When an Al–Zr defect pair (Al<sub>Hf</sub>–Zr<sub>Hf</sub>) in monoclinic hafnium oxide [P2<sub>1</sub>/c, no. 14] is calculated with r2SCAN meta-GGA, the association energy (positive if bound) for (Al<sub>Hf</sub>-Zr<sub>Hf</sub>)<sup>0</sup> formed from Al<sub>Hf</sub><sup>0</sup> + Zr<sub>Hf</sub><sup>0</sup> is 0.02 eV and the association energy (positive if bound) for (Al<sub>Hf</sub>-Zr<sub>Hf</sub>)<sup>-1</sup> formed from Al<sub>Hf</sub><sup>-1</sup> + Zr<sub>Hf</sub><sup>0</sup> is 0.05 eV.